Task: estimate the DFT-PBEsol result for Zn2HfSnO6 (space group R3) (under biaxial strain of +1.6% in the (11-20) plane, other dimensions fixed).
Answer: total energy per atom referenced to zero strain 6.520 meV atom⁻¹ and average in-plane stress (tensile positive) 5.861 GPa

Q: What does DFT-PBE give for ordered CdSe0.5Te0.5 (space group R-3m)?
A: The V/N is 26.2 Å^3/atom.

Task: estimate the DFT-PBE result for a two-dimensional structure of TiSSe.
Answer: unit-cell parameter a 3.477 angstrom, average distance from each atom to its closest neighbor 2.469 angstrom and out-of-plane distance between the outermost atoms 2.963 angstrom

Task: estimate the PBE+U result for Mn5FeO8 (space group Cm).
Answer: E_f -1.97 eV/atom

Task: estimate the DFT-r2SCAN result for CsPbBrI2 perovskite (space group P4/mmm).
Answer: E_f -1.40 eV/atom

Task: estimate the DFT-PBE result for RuMo4 (space group I4/mmm) (under 4.5 GPa pressure).
Answer: DOS within ~0.2 eV of EF 0.860 states/eV per atom

Task: estimate the SevenNet-0 (machine-learned potential) result for CaMn4O8 (space group R-3m) (+1% equibiaxial strain in (0001)).
Answer: total energy per atom referenced to zero strain 1.933 meV atom⁻¹ and average in-plane stress (tensile positive) 2.276 GPa

Q: What does GFN1-xTB (tight binding) give for Ga2AlP2As (space group P3m1) (-1.2% biaxial strain in the (0001) plane)?
A: The total energy per atom referenced to zero strain is 2.982 meV atom⁻¹ and the average in-plane stress (tensile positive) is -1.802 GPa.

Q: What does SevenNet-0 (machine-learned potential) give for MgCd2ZnO4 (space group R3m)?
A: The stiffness matrix element C44 is 21.54 GPa, the νH is 0.378, the polycrystalline longitudinal sound velocity is 5.057 km/s, the transverse acoustic velocity vT in polycrystalline form is 2.238 km/s and the Debye temperature (elastic) is 307.6 K.

Task: estimate the DFT-PBEsol result for Cu2ZnSnS4 (space group I-4) (+1.5% uniaxial strain along [001]).
Answer: total energy per atom referenced to zero strain 0.675 meV atom⁻¹ and axial stress under uniaxial loading (tensile positive) 0.802 GPa

Q: What does PET-OMat-S (machine-learned potential) give for SnWO5 (space group Pm)?
A: The lowest q = 0 optical phonon frequency ν_opt (minus sign if imaginary) is 50.47 cm⁻¹.

Task: estimate the DFT-PBE result for ZnCdAl4O8 (space group F-43m).
Answer: E_f -2.52 eV/atom

Task: estimate the optB88-vdW result for RhCuAl2 (space group Fm-3m).
Answer: DOS within ~0.2 eV of EF 0.356 states/eV per atom and average vF 8.502 10⁵ m/s

Task: estimate the MACE-MPA-0 (machine-learned potential) result for CdHgSTe (space group R3m) (under 1 GPa pressure) (remark: without LO-TO splitting).
Answer: highest-frequency Γ mode without LO–TO splitting 229 cm⁻¹

Task: estimate the LDA (VWN) result for NbPI (space group P-6m2).
Answer: DOS within ~0.2 eV of EF 0.899 states/eV per atom

Q: What does DFT-PBE give for Sr2Mn14In3 (space group R-3)?
A: The unit-cell parameter a is 9.151 angstrom and the lattice parameter c is 13.94 angstrom.